Task: estimate the DFT-r2SCAN result for an O atom (bonded to 2 In, 1 Ga and 1 Zn; 3.91 Å from the defect) at an O vacancy holding one H (charge -1; as H on metal; the missing O was bonded to 2 Ga and 2 Zn; nearest metals Ga at 1.8 Å, Zn at 2.5 Å, Ga at 2.9 Å, In at 3.3 Å and Zn at 3.5 Å) in amorphous InGaZnO4 of low density (5.24 g/cm³) (remark: not checked against measurements; a learned potential made the glass; it may ionize in a larger cell; metals trap two of the electrons, and in HSE06 such forms are almost never as stable as charge +1; includes a lasting rearrangement of the glass; without the cell's charged background, about 0.2 eV higher per unit of positive charge; with the core hole its sign may differ).
Answer: initial-state O 1s core-level shift (CLS) from the mean O binding energy in the defect-free film 0.61 eV and ΔE_B(O 1s, initial state) with respect to the same site in the defect-free cell -0.18 eV